Computed values

Si–Si bond cleavage in the silicon cluster model SiH2(SiH3)-SiH3 by HF and acetic acid in aqueous solution, explicit solvation by 3 extra waters, 1 molar etchant in preassociated form, associative channel / LC-ωPBE-D3(BJ)/SMD//B3LYP-D4 (remark: this method missed its lab check) / Δ‡G at 25 °C (greatest increase from the reactants or any preceding local minimum) 113.3 kJ/mol / log10 of the per-bond transition state theory rate in s⁻¹ at 25 °C with 1 M preformed etchant complex -7.1
F⁻-induced Si–N bond scission in Si(NH2)(OH)2-NHSiH3 (a cluster representing silicon nitride) in water, 3 additional explicit H₂O, etchant at 1 mol L⁻¹, alternative pathway (associative) rather than the lowest found / ωB97M-V/SMD//B3LYP-D4 (remark: this method missed its lab check; ωB97M-V's Si-N barriers are far below those from measured etch rates) / Δ‡G at 25 °C (greatest increase from the reactants or any preceding local minimum) 75.4 kJ/mol
H2PO4⁻-promoted Si–O bond hydrolysis of the SiO2 cluster model Si(OH)F2-OSiH3 in water, 3 additional explicit H₂O, etchant at 1 mol L⁻¹, alternative pathway (associative) rather than the lowest found / r2SCAN-D4/SMD//B3LYP-D4 (remark: this method missed its lab check) / Δ‡G at 25 °C (greatest increase from the reactants or any preceding local minimum) 35.4 kJ/mol
aqueous cleavage of the Si-O bond of Si(CH2SiH3)(OH)2-OSiH3 (a cluster model of a low-k film or a silane's monolayer) by HF with H3O⁺, explicit solvation by 3 extra waters, 1 molar etchant in preassociated form, associative channel / ωB97M-V/SMD//B3LYP-D4 (remark: this method missed its lab check) / Δ‡G at 25 °C (greatest increase from the reactants or any preceding local minimum) 68.6 kJ/mol / log10 of the per-bond transition state theory rate in s⁻¹ at 25 °C with 1 M preformed etchant complex 0.8
aqueous cleavage of the Si-O bond of Si(OH)2-O in the ring Si(OH)2O(Si(OH)2O) (a cluster model of strained SiO2) by OH⁻, associative pathway, 3 additional explicit waters, etchant concentration 1 mol/L / ωB97M-V/C-PCM//B3LYP-D4 (remark: this method missed its lab check) / Δ‡G at 25 °C (greatest increase from the reactants or any preceding local minimum) 40.7 kJ/mol / log10 of the Eyring rate constant per bond (s⁻¹) at 25 °C and 1 M etchant 5.7
acid hydrolysis of the Sn–O bond in the SnO2 cluster model Sn(OH)3-OSn(OH)3 by aqueous H3O⁺, 1 M etchant, +4 explicit H2O, hydrolytic cleavage / LC-ωPBE-D3(BJ)/SMD//B3LYP-D4 (remark: this method missed its lab check; the metal has fewer neighbors than in many solids, so may react far more easily than its film; the metal may hold too few waters; ωB97M-V's barriers on metals are below measured ones; forms with a further bridge, which can be much lower, were left out) / Δ‡G at 25 °C (greatest increase from the reactants or any preceding local minimum) 45.0 kJ/mol / log10 of the Eyring rate constant per bond (s⁻¹) at 25 °C and 1 M etchant 4.9
cleavage by aqueous HF of the Si-O bond of the SiF2-O unit in cyclic SiF2O(SiH2O)2 (a model cluster for strained SiO2), associative pathway, 3 additional explicit waters, etchant concentration 1 mol/L / ωB97M-V/C-PCM//B3LYP-D4 (remark: this method missed its lab check) / Δ‡G at 25 °C (greatest increase from the reactants or any preceding local minimum) 49.6 kJ/mol / log10 of the Eyring rate constant per bond (s⁻¹) at 25 °C and 1 M etchant 4.1
neutral hydrolysis of the B–O bond of the borosilicate glass model cluster B(OH)2–OSi(OH)3 in water, microsolvated by 3 additional waters, in pure water, associative channel, not the lowest located / ωB97M-V/C-PCM//B3LYP-D4 (remark: this method missed its lab check) / Δ‡G at 25 °C (greatest increase from the reactants or any preceding local minimum) 59.9 kJ/mol
breaking of the Si-O bond in a cluster model of SiO2, Si(OSiH3)(OH)2-OSiH3, on reaction with NH3 in the aqueous phase, 3 additional explicit H₂O, etchant at 1 mol L⁻¹, alternative pathway (associative) rather than the lowest found / LC-ωPBE-D3(BJ)/SMD//B3LYP-D4 (remark: this method missed its lab check) / Δ‡G at 25 °C (greatest increase from the reactants or any preceding local minimum) 123.6 kJ/mol
H3O⁺-promoted hydrolysis of the Si–N bond of the Si3N4 model cluster Si(OH)3-NH2 in water, 6 additional explicit H₂O, etchant at 1 mol L⁻¹, alternative pathway (associative) rather than the lowest found / ωB97M-V/C-PCM//B3LYP-D4 (remark: this method missed its lab check; ωB97M-V's Si-N barriers are far below those from measured etch rates) / Δ‡G at 25 °C (greatest increase from the reactants or any preceding local minimum) 33.1 kJ/mol
hydrolytic Si–Si cleavage by solvent water at a SiH2-Si edge position of the H-passivated Si10 cage mimicking Si(100), 3 additional explicit water molecules, pure water, direct pathway without an adduct / PBE0-D3(BJ)/SMD//B3LYP-D4 (remark: this method missed its lab check; rough, as its top isn't a saddle) / Δ‡G at 25 °C (greatest increase from the reactants or any preceding local minimum) 126.8 kJ/mol / log10 of the pseudo-first-order Eyring rate constant per bond in s⁻¹ at 25 °C in pure water -9.4
aqueous-phase scission of the indium–nitrogen bond in InCl2(H2O)-NH2 (a molecular model for InN) by the OH⁻ ion, 1 M etchant, +3 explicit H2O, hydrolytic cleavage / r2SCAN-D4/SMD//B3LYP-D4 (remark: this method missed its lab check; the metal has fewer neighbors than in many solids, so may react far more easily than its film; the metal may hold too few waters; ωB97M-V's barriers on metals are below measured ones) / Δ‡G at 25 °C (greatest increase from the reactants or any preceding local minimum) 42.3 kJ/mol / log10 of the Eyring rate constant per bond (s⁻¹) at 25 °C and 1 M etchant 5.4
attack of H2PO4⁻ on Si(CH3)3-OSi(OH)3 (a cluster representing a silylated oxide or low-κ dielectric film) that breaks the Si–O bond in water, explicit solvation by 3 extra waters, 1 molar etchant, direct channel, not via an adduct / LC-ωPBE-D3(BJ)/SMD//B3LYP-D4 (remark: this method missed its lab check) / Δ‡G at 25 °C (greatest increase from the reactants or any preceding local minimum) 117.4 kJ/mol / log10 of the Eyring rate constant per bond (s⁻¹) at 25 °C and 1 M etchant -7.8
the aqueous cleavage of the Hf-N bond of Hf(NH2)3-NHHf(NH2)3 (a cluster model of a nitrogen-rich nitride of Hf) by water, 3 further explicit waters, in pure water, hydrolysis / PBE0-D3(BJ)/SMD//B3LYP-D4 (remark: this method missed its lab check; the metal has fewer neighbors than in many solids, so may react far more easily than its film; the metal may hold too few waters; ωB97M-V's barriers on metals are below measured ones; forms with a further bridge, which can be much lower, were left out) / Δ‡G at 25 °C (greatest increase from the reactants or any preceding local minimum) 47.6 kJ/mol / log10 of the pseudo-first-order Eyring rate constant per bond in s⁻¹ at 25 °C in pure water 4.5
the aqueous cleavage of the Si-H bond of Si(SiH3)3-H (a cluster model of silicon) by F⁻ with NH4⁺, 3 further explicit waters, etchant at 1 mol/L, its parts already together, associative path / PBE0-D3(BJ)/SMD//B3LYP-D4 (remark: this method missed its lab check) / Δ‡G at 25 °C (greatest increase from the reactants or any preceding local minimum) 97.4 kJ/mol / log10 of the per-bond transition state theory rate in s⁻¹ at 25 °C with 1 M preformed etchant complex -4.3
Si–Cl bond cleavage in SiH3-Cl by H2O in aqueous solution, associative pathway in pure water, 3 extra explicit H2O / ωB97M-V/SMD//B3LYP-D4 (remark: this method missed its lab check) / Δ‡G at 25 °C (greatest increase from the reactants or any preceding local minimum) 22.2 kJ/mol / log10 of the pseudo-first-order Eyring rate constant per bond in s⁻¹ at 25 °C in pure water 8.9